Calculated properties

According to DFT-r2SCAN, a 2D form of PbO (+2.4% uniaxial strain in its plane, at right angles to a shortest lattice vector, other dimensions held) has a m$_{e}$* of 0.44 m_e.
According to DFT-PBE, SnSi$_{3}$O$_{8}$ [R3m] has a m$_{e}$* of 0.75 m_e.
At the vdW-DF-cx level, WMo3O12 [Pm] (+1.5% uniaxial strain along [100]) shows a m$_{e}$* of 1.10 m_e.
According to DFT-PBEsol, Al$_{2}$Ga$_{2}$P$_{3}$As [Pm] (at 2 GPa) (remark: doubtful) has a m$_{e}$* of 0.30 m_e.
According to DFT-PBEsol, In$_{4}$GaSc$_{3}$N$_{8}$ [P3m1] has a m$_{e}$* of 0.18 m_e.
When unstrained SiC (α, wurtzite, P63mc) is measured, the electron mass is 0.6 m_e. According to RPBE, SiC [P3m1] (+3% uniaxial strain along [0001], other dimensions held) has a m$_{e}$* of 0.36 m_e.
According to DFT-PBEsol, a 2D form of Zr$_{2}$S$_{3}$Se (remark: doubtful) has a m$_{e}$* of 1.15 m_e.
At the DFT-PBEsol level, YCuSe2 [P21/c] (+1.5% biaxial strain in the (100) plane) shows a m$_{e}$* of 0.20 m_e.